1. CaZn2Ga3 [Immm]: r2SCAN field gradient Vzz (Ca) 1.03 ×10²¹ V/m², field gradient's asymmetry (Ca) 0.58, quadrupole coupling size (Ca) 1.02 MHz, highest NQR line (Ca) 0.210 MHz